Compound; Space group; Case; Method; Remark; Result
HfO2; Pca21; Sc on Hf's site next to Ti on Hf's site, charge 0, spin 1/2, about C1 symmetry, nucleus: Ti with 7 O at 1.98 to 2.28 Å, part of the defect, 2.03 Å from the atom with the most spin; HSE06 hybrid DFT; "a lower, rearranged state exists; the electron may be partly the host's own"; "atomic spin population (Voronoi partitioning) -0.033 electrons; atomic s spin population ρ_s (PAW sphere) -0.002 electrons; site-projected net spin of p character (PAW sphere) -0.003 electrons; N_d↑ − N_d↓ in the atom's PAW sphere -0.032 electrons"
3C-SiC; F-43m; Cu on Si's site, 3C polytype, charge -1, spin 1, about C3v symmetry, nucleus: Cu with 4 C at 1.99 to 2.02 Å, part of the defect and with the most spin; DD-PBE0 on HSE06 geometries; -; atomic spin population (Voronoi partitioning) 0.568 electrons
cubic GaAs; -; Te(As)–As(Ga) complex, charge 0, spin 1/2, about C3v symmetry, nucleus: Ga with 4 As at 2.44 to 2.45 Å, 7.13 Å from the atom with the most spin, mean of 3 alike; r2SCAN on HSE06 geometries; -; atomic spin population (Voronoi partitioning) 0.006 electrons
tetragonal HfSiO4; I41/amd, tetragonal; Ni(Hf), charge -2, spin 1, about C2v symmetry, nucleus: Hf with 8 O at 2.06 to 2.31 Å, 3.43 Å from the atom with the most spin, mean of 2 alike; r2SCAN on HSE06 geometries; -; atomic spin population (Voronoi partitioning) 0.001 electrons
diamond cubic Si; -; S(Si)–Ga(Si) complex, charge 0, spin 1/2, about C3v symmetry, nucleus: Si with 4 Si at 2.36 to 2.37 Å, 5.88 Å from the atom with the most spin, mean of 6 alike; r2SCAN on HSE06 geometries; probably depends on the cell's size; atomic spin population (Voronoi partitioning) 0.009 electrons
ordered Hf0.5Zr0.5O2; Pc, monoclinic; Au(Hf), polar orthorhombic phase, Hf and Zr in alternate (001) planes, charge 0, spin 1/2, about C1 symmetry, nucleus: Hf with 7 O at 2.05 to 2.25 Å, 4.56 Å from the atom with the most spin; DD-PBE0 on HSE06 geometries; -; atomic spin population (Voronoi partitioning) 0.000 electrons
diamond-cubic Ge; -; Cr(i), at the measured lattice, charge +1, spin 5/2, about Td symmetry, nucleus: Cr with 10 Ge at 2.57 to 2.86 Å, part of the defect and with the most spin; PBEsol on HSE06 geometries; -; atomic spin population (Voronoi partitioning) 3.822 electrons
zinc-blende GaP; F-43m, cubic; Si(Ga)–O(P) complex, charge -1, spin 1/2, about C1 symmetry, nucleus: Ga with 4 P at 2.37 to 2.39 Å, 7.09 Å from the atom with the most spin; r2SCAN on HSE06 geometries; this charge is never the stable one; atomic spin population (Voronoi partitioning) 0.037 electrons